Calculated properties

According to rev-vdW-DF2//r2SCAN+rVV10, the etch step (*O)2SiF2 + HCl(g) → (*O)SiClF2 + *OH (HCl breaking the Si-O back bond; once the site has reacted with 1 HF) on OH-covered amorphous SiO$_{2}$ (4.1 nm⁻²) (reactant-state bonds at one Si centre: r(Si–F) = 1.57/1.57 Å, r(Si–O) = 1.61/1.61 Å, cell area = 1.45 nm²) (remark: r2SCAN+rVV10 missed its lab check on barriers; one patch of a glass that a learned potential made; one site of one small amorphous model; the surface is metastable, as it has a lower form) has an activation barrier (from the adsorbed state) of 1.34 eV, a transition-state energy (relative to the separated reactants) of 0.86 eV and a reverse barrier of 0.89 eV.
According to rev-vdW-DF2//r2SCAN+rVV10, the reaction [C5H7O2]* + Ru(chd)(CO)3 → [C5H7O2]Ru(chd)(CO)2* + CO (Ru(chd)(CO)3 = tricarbonyl(1,3-cyclohexadiene)ruthenium) at a full inhibitor layer of acetylacetone (enol) (bound by Hacac → C5H7O2* + ½ H2; 3.4 per nm²) on bare TiN(100) (1.78 nm² cell) (remark: not checked against measurements; a structure isn't fully relaxed; from a constrained structure, not a true saddle; its electronic state is in doubt) has an activation barrier (from the adsorbed state) of 5.82 eV.
At the ωB97M-V//r2SCAN+rVV10 level, the etch step (*O)(*Si)(*SiH)SiF + HF(g) + H2O(g) → (*O)(*Si)SiF2 + *SiH2 + H2O(g) (HF breaking the Si-Si dimer bond, with H2O as the proton's relay; O inserted in one of its back bonds) on Si(100)-(2×1) passivated with one H per dimer atom (two per dimer) (cell area 1.18 nm²) (remark: r2SCAN+rVV10 missed its lab check on barriers) shows an activation barrier (from the adsorbed state) of 1.22 eV, a transition-state energy (relative to the separated reactants) of 0.34 eV and a reverse barrier (from the adsorbed products) of 2.58 eV.
At the optB88-vdW//r2SCAN+rVV10 level, the reaction N-H* + EtI → N-C2H5* + HI (EtI = iodoethane) on amorphous Si$_{3}$N$_{4}$ with 4.3×10¹⁴ cm⁻² NH$_{2}$ and 4.3×10¹⁴ cm⁻² NH (supercell area of 1.16 nm²) (remark: r2SCAN+rVV10 missed its lab check on barriers; its edge-sharing tetrahedra may be unusually reactive; one patch of a glass that a learned potential made; the slab has a lower form) shows an activation barrier (from the adsorbed state) of 1.17 eV and a transition-state energy (relative to the separated reactants) of 0.52 eV.
According to r2SCAN+rVV10, the etch step (*Ge)2SiF2 + F(g) → (*Ge)SiF3 + *Ge• (F• breaking the Si-Ge back bond, from the Si side; once the site has reacted with 1 F2) on Si$_{0.5}$Ge$_{0.5}$(100)-(2×1), with one F on each dimer atom (reactant-state bonds at one Si centre: r(Si–F) = 1.58/1.59 Å, r(Si–Ge) = 2.37/2.37 Å, cell area = 1.22 nm²) (remark: this method missed its lab check on barriers; no saddle was found; one random arrangement of the alloy; semilocal DFT tends to lower or remove radicals' barriers) has an activation barrier (from the start of the path) of 0.00 eV.
According to r2SCAN+rVV10, the reaction EtOH → OEt* + H* (by O-H scission; EtOH = ethanol) on amorphous Al$_{2}$O$_{3}$ with 7.2×10¹⁴ OH/cm² (supercell area of 1.11 nm²) (remark: this method missed its lab check on barriers; one patch of a glass that a learned potential made; the slab has a lower form) has an activation barrier (from the adsorbed state) of 0.57 eV and a transition-state energy (relative to the separated reactants) of -0.61 eV.
According to RPBE//r2SCAN+rVV10, the etch step *HfCl3 + *O + HF(g) + H2O(g) → *HfCl3-F + *O-H + H2O(g) (HF splitting its H-F bond over HfCl3 and O, with H2O as the proton's relay) on chlorinated monoclinic HfO$_{2}$(-111), with 2.3 terminal Cl and 6.9 bridging Cl per nm² (cell area 1.31 nm²) (remark: not checked against measurements; a barrierless path may exist; a higher saddle may lie on the way; a lower path may exist; includes the strain of a crowded layer; the products lie above the transition state; the saddle covers only a later part of the step) has an activation barrier (from the start of the path) of 1.27 eV and a transition-state energy (relative to the separated reactants) of 1.29 eV.